When the band of the Si-O stretch of O bonded to Si and two Zr (mixed with the skeletal bend at Si bonded to three C and O; one mode per cell) at the reacting site after the step SiMe3(NMe2) → SiMe3* + NMe2* on bare monoclinic ZrO2(-111) (1.3 nm² cell) is calculated with rev-vdW-DF2 (remark: not checked against measurements; the product may have lower forms), the IR band intensity per simulation cell (electric field along the surface normal) is 120 km/mol.
We ran r2SCAN on r2SCAN+rVV10 geometries on a surface O atom (bonded to 2 H and Hf; donating an H bond to F; 0.2 Å above the adsorbate-free surface's top heavy atom) beside reacted HF (split into F (on Hf) and H (on O)) on hydroxyl-terminated monoclinic HfO2 (-111) (terminal OH: 2.3 nm⁻², bridging OH: 2.3 nm⁻², H2O: 2.3 nm⁻²) (at a coverage of 0.76/nm²) (remark: other products may be lower) and found that its Bader effective charge of oxygen in the ground state is -1.33 e and its Bader charge on core-ionised O, counting the hole's positive charge is -1.04 e.
When the etch step (*Si)(*SiH)2SiI + I(g) → (*SiH)2SiI2 + *Si• (I• breaking the Si-Si back bond) on Si(110) with one H bonded to every outermost Si atom (1.25 nm² surface cell) is calculated with transition-state theory on RPBE//r2SCAN+rVV10 (remark: r2SCAN+rVV10 missed its lab check on barriers; semilocal DFT tends to lower or remove radicals' barriers), the log10 k (k in s⁻¹) at 25 °C, starting from the adsorbed state is -2.1, the log10 k (k in s⁻¹) at 250 °C, starting from the adsorbed state is 4.4 and the log10 k (k in s⁻¹) at 600 °C, starting from the adsorbed state is 7.9.
We ran r2SCAN+rVV10 on the band of the antisymmetric C-H stretch of CH3 bonded to Si (6 modes per cell) at the reacting site before the step O-SiMe3* + ZrCl4 → O-ZrCl3* + SiMe3Cl (earlier: SiMe3(NMe2) binds at O-H and loses NMe2 as HNMe2) on low-cristobalite SiO2(101) (single-silanol coverage: 4.9 nm⁻²) (cell area 1.6 nm²) (remark: such values missed their lab check in r2SCAN+rVV10) and found that its harmonic vibrational frequency (intensity-weighted average) is 3094 1/cm, its fundamental frequency in the Morse oscillator model is 2968 1/cm and its harmonic band position after H → D exchange is 2288 1/cm.